DFT results

We ran DFT (PBEsol) on the (100) surface of Hf4NiGe (I422) (9.7 Å film) and found that its electronic DOS in a window of about ±0.2 eV centered on the Fermi energy is 1.153 states/eV per atom. We ran BEEF-vdW on the (100) surface plane of orthorhombic Ta2VRu5 (No. 55) (t_film = 5.3 Å) and found that its electronic DOS in a window of about ±0.2 eV centered on the Fermi energy is 0.850 states/eV per atom. We ran DFT (PBEsol) on the (10-10) surface plane of hexagonal Zr3Au3Cu2 (No. 189) (t_film = 5.9 Å) and found that its electronic DOS in a window of about ±0.2 eV centered on the Fermi energy is 1.424 states/eV per atom. When the (110) surface plane of cubic InNiGe (No. 216) (t_film = 6.3 Å) is calculated with r2SCAN meta-GGA, the electronic DOS in a window of about ±0.2 eV centered on the Fermi energy is 0.492 states/eV per atom. We ran r2SCAN+D3(BJ) on a two-dimensional crystal of hexagonal LiC12 (No. 191) (2L) and found that its electronic DOS in a window of about ±0.2 eV centered on the Fermi energy is 0.130 states/eV per atom. We ran HSE06 hybrid DFT on the (010) surface plane of orthorhombic CaIr2B2 (No. 70) (t_film = 6.9 Å) and found that its electronic DOS in a window of about ±0.2 eV centered on the Fermi energy is 0.285 states/eV per atom. When the (010) surface plane of orthorhombic V5Cu (No. 65) (t_film = 12.0 Å) is calculated with BEEF-vdW, the electronic DOS in a window of about ±0.2 eV centered on the Fermi energy is 1.587 states/eV per atom. When the (110) surface plane of tetragonal Ta8Ni (No. 139) (t_film = 20.2 Å) is calculated with DFT (PBEsol), the electronic DOS in a window of about ±0.2 eV centered on the Fermi energy is 0.993 states/eV per atom. When tetragonal Cu2PS4 (No. 121) is calculated with r2SCAN+D3(BJ), the electronic DOS in a window of about ±0.2 eV centered on the Fermi energy is 0.889 states/eV per atom. We ran PBEsol+SOC on HfCrN (P4/nmm) and found that its electronic DOS in a window of about ±0.2 eV centered on the Fermi energy is 0.532 states/eV per atom. When the (110) surface plane of tetragonal Co2PtNiAl2 (No. 99) (t_film = 3.9 Å) is calculated with PBEsol+SOC, the electronic DOS in a window of about ±0.2 eV centered on the Fermi energy is 1.202 states/eV per atom, the maximum local spin moment is 1.437 μB and the magnitude of the largest atomic orbital magnetic moment is 0.110 μB. When the (001) surface plane of orthorhombic Y6Rh5Ga (No. 71) (t_film = 14.5 Å) is calculated with DFT (PBEsol) (remark: doubtful), the electronic DOS in a window of about ±0.2 eV centered on the Fermi energy is 0.692 states/eV per atom. We ran HSE06 hybrid DFT on Pd3Cu7 (C2/m) and found that its electronic DOS in a window of about ±0.2 eV centered on the Fermi energy is 0.203 states/eV per atom. When a thin (110)-oriented layer of LaCoPdP2 (t_film ≈ 8 Å, surface ∥ parent {100}_tet, Ni replacing the outermost Co) is calculated with HISS, the electronic DOS in a window of about ±0.2 eV centered on the Fermi energy is 0.345 states/eV per atom. When the (11-20) surface plane of 1T-PdSe2 (t_film = 9.4 Å) is calculated with HISS, the electronic DOS in a window of about ±0.2 eV centered on the Fermi energy is 0.078 states/eV per atom. When the (100) surface plane of monoclinic FePt2Ni6 (No. 12) (t_film = 7.7 Å) is calculated with r2SCAN+rVV10, the electronic DOS in a window of about ±0.2 eV centered on the Fermi energy is 0.911 states/eV per atom, the degree of spin polarisation around EF is -67.62 % and the maximum local spin moment is 3.193 μB. We ran rev-vdW-DF2 on monoclinic FePt (No. 12) and found that its electronic DOS in a window of about ±0.2 eV centered on the Fermi energy is 0.830 states/eV per atom, its mean Fermi velocity ⟨vF⟩ is 3.350 10⁵ m/s, its degree of spin polarisation around EF is -39.45 % and its maximum local spin moment is 2.806 μB. When FePt (CuAuI type, P4/mmm) is measured, the ordered moment is 2.8 μB (for Fe, 300 K, ordered, moment parallel to c, neutron diffraction). We ran DFT-LDA on the (100) surface plane of tetragonal CaCo2Si2 (No. 139) (t_film = 11.5 Å) and found that its electronic DOS in a window of about ±0.2 eV centered on the Fermi energy is 0.585 states/eV per atom. When a thin (001)-oriented layer of Ag4SnSe5 (about 8 Å thick, with lead in place of the outermost tin) is calculated with r2SCAN meta-GGA, the electronic DOS in a window of about ±0.2 eV centered on the Fermi energy is 0.707 states/eV per atom. When the (11-20) surface plane of hexagonal ZrAuGa (No. 186) (t_film = 4.4 Å) is calculated with AM05 (remark: doubtful), the electronic DOS in a window of about ±0.2 eV centered on the Fermi energy is 0.920 states/eV per atom. We ran HSE12s on Rh2Sn3 (P63/mmc) and found that its electronic DOS in a window of about ±0.2 eV centered on the Fermi energy is 0.305 states/eV per atom. When the (101) surface of Sc5AuAl4 (P4/mmm) (9.9 Å film) is calculated with BEEF-vdW, the electronic DOS in a window of about ±0.2 eV centered on the Fermi energy is 0.834 states/eV per atom. When the (001) surface plane of tetragonal TiPd2 (No. 139) (t_film = 8.6 Å) is calculated with r2SCAN meta-GGA, the electronic DOS in a window of about ±0.2 eV centered on the Fermi energy is 0.893 states/eV per atom. When the (110) surface of MgZrPd2 (Fm-3m) (9.2 Å film) is calculated with DFT (PBEsol) (remark: doubtful), the electronic DOS in a window of about ±0.2 eV centered on the Fermi energy is 0.696 states/eV per atom. When the (010) surface plane of orthorhombic NbPdSi (No. 62) (t_film = 5.6 Å) is calculated with HSE06 hybrid DFT, the electronic DOS in a window of about ±0.2 eV centered on the Fermi energy is 0.492 states/eV per atom. We ran DFT-LDA on a thin (10-10)-oriented layer of Zr6Ga2Al (with a thickness of about 13 Å, orientation given in the ordered crystal's own axes) and found that its electronic DOS in a window of about ±0.2 eV centered on the Fermi energy is 1.436 states/eV per atom. We ran HSE06 hybrid DFT on the (101) surface plane of tetragonal Ni2AuSn (No. 139) (t_film = 4.4 Å) (remark: doubtful) and found that its electronic DOS in a window of about ±0.2 eV centered on the Fermi energy is 0.414 states/eV per atom. We ran HSE06 hybrid DFT on the (10-10) surface of EuCdSn (P63mc) (16.9 Å film) (remark: doubtful) and found that its electronic DOS in a window of about ±0.2 eV centered on the Fermi energy is 0.260 states/eV per atom. We ran r2SCAN+SOC on the (110) surface plane of tetragonal Mg2Hf2Ti (No. 139) (t_film = 8.5 Å) and found that its electronic DOS in a window of about ±0.2 eV centered on the Fermi energy is 0.945 states/eV per atom. We ran DFT (PBEsol) on a (001) film of AgFeO2 (about 10 Å thick (on the ordered crystal's own axes), with Cu for the outermost Ag) and found that its electronic DOS in a window of about ±0.2 eV centered on the Fermi energy is 0.501 states/eV per atom, its degree of spin polarisation around EF is -70.64 % and its maximum local spin moment is 2.752 μB. When the (11-20) surface plane of hexagonal ScZrSnC (No. 187) (t_film = 8.3 Å) is calculated with r2SCAN meta-GGA, the electronic DOS in a window of about ±0.2 eV centered on the Fermi energy is 0.562 states/eV per atom. We ran DFT-LDA on the (001) surface plane of monoclinic V5Se2S2 (No. 12) (t_film = 12.9 Å) and found that its electronic DOS in a window of about ±0.2 eV centered on the Fermi energy is 0.905 states/eV per atom.